| crystal | space group | method | G [GPa] | E [GPa] |
|---|---|---|---|---|
| Nb3 Te4 | P6$_{3}$/m | r2SCAN+rVV10 | 41 | 102 |
| Ba12 O28 Ru3 V1 | P1 | r2SCAN | 28 | 75 |
| Cd1 Hg2 Mg1 S4 | I$\bar{4}$2m | r2SCAN+rVV10 | 15 | 42 |
| Bi2 Ca3 Sb1 | P6$_{3}$/mcm | r2SCAN+rVV10 | 19 | 50 |
| Mg2 S5 Tl2 | P$\bar{3}$m1 | r2SCAN+rVV10 | 17 | 45 |
| P2 Se6 Tl1 Y1 | P2$_{1}$ | r2SCAN | 13 | 33 |
| Bi1 Sc1 Te3 | Pnma | r2SCAN+rVV10 | 15 | 39 |
| Ag5 Pt4 | I4/mmm | r2SCAN | 47 | 128 |
| Ga1 Rh3 Sc2 | R$\bar{3}$m | r2SCAN | 60 | 161 |
| ordered ZnTe$_{0.5}$S$_{0.5}$ | Pna2$_{1}$ | r2SCAN+rVV10 | 29 | 77 |
| Bi1 O2 Y2 | I4/mmm | r2SCAN+rVV10 | 38 | 99 |
| Sc2 Se3 | Fddd | r2SCAN+rVV10 | 37 | 91 |
| Bi1 Cu2 La3 O8 | P4mm | r2SCAN | 57 | 151 |
| B6 Cr5 | Cmmm | r2SCAN | 218 | 509 |
| As1 Cr1 Ti1 | P$\bar{6}$2m | r2SCAN | 74 | 183 |
| NdFeO$_{3}$ perovskite | - | r2SCAN+U | 86 | 222 |
| As1 C3 F8 N3 | C2/c | r2SCAN+rVV10 | 6 | 15 |
| ordered GaAs$_{0.25}$P$_{0.75}$ | Amm2 | r2SCAN+rVV10 | 55 | 136 |
| La1 Te4 Y2 | Cmcm | r2SCAN+rVV10 | 23 | 59 |
| Pb1 S8 Zr4 | R$\bar{3}$m | r2SCAN+rVV10 | 30 | 73 |
| InSbSe | Pnma | r2SCAN+rVV10 | 14 | 35 |
| Hf5 Te4 | I4/m | r2SCAN+rVV10 | 40 | 104 |
| A15 Mo3Pt | Pm-3n | r2SCAN+rVV10 | 94 | 253 |
| O12 V5 | P2$_{1}$/c | r2SCAN+U | 34 | 83 |